Calculated properties

Ti2Mo3 (R-3m, #166)
functional: PBEsol
electron-phonon resistivity at 300 K: 27.2 μΩ·cm

rock-salt MgSe, under 3 GPa
functional: PBEsol
lattice constant a: 5.373 Å
volumetric mass density: 4.421 g/cm^3
mean distance to the closest neighbouring atom: 2.687 Å
shortest Mg–neighbor distance in the first coordination shell: 2.687 Å
distance from Mg to its farthest first-shell neighbor: 2.687 Å
ΔV/V: -4.129 %
measured: MgSe (rock salt, Fm-3m) at ambient pressure: a = 5.462 Å, density 4.2 g/cm³